At the transition-state theory on CCSD(T)//PBE0-D3(BJ) level, the gas-phase reaction SiH2Me2 + NH3 → SiHMe2(NH2) + H2 (remark: not checked against measurements; the barrier from the reactants' complex may be much higher) shows a common logarithm of the pseudo-unimolecular rate constant in s⁻¹ at 200 °C with the co-reactant at 100 Pa of -16.8, a common logarithm of the pseudo-unimolecular rate constant in s⁻¹ at 300 °C with the co-reactant at 100 Pa of -13.4 and a common logarithm of the pseudo-unimolecular rate constant in s⁻¹ at 400 °C with the co-reactant at 100 Pa of -11.0.

According to transition-state theory on CCSD(T)//PBE0-D3(BJ), the gas-phase reaction MoOCl3 + NH3 → MoOCl2(NH2) + HCl (remark: not checked against measurements; the barrier from the reactants' complex may be much higher) has a common logarithm of the pseudo-unimolecular rate constant in s⁻¹ at 200 °C with the co-reactant at 100 Pa of -1.6, a common logarithm of the pseudo-unimolecular rate constant in s⁻¹ at 300 °C with the co-reactant at 100 Pa of -0.9 and a common logarithm of the pseudo-unimolecular rate constant in s⁻¹ at 400 °C with the co-reactant at 100 Pa of -0.3.